Calculated properties

Q: What does r²SCAN+rVV10 give for tetragonal yttrium indium telluride (Y$_5$InTe$_4$) (I4/m, No. 87)?
A: The shear modulus is 35 GPa and the Young's modulus is 89 GPa.

Task: estimate the HSE06 hybrid DFT result for tetragonal Sm$_2$Ti$_2$O$_5$S$_2$ (I4/mmm, No. 139) (remark: 4f levels left out).
Answer: calculated band gap 1.99 eV
In experiments on Sm2Ti2O5S2 (I4/mmm), the band gap is 2.13 eV.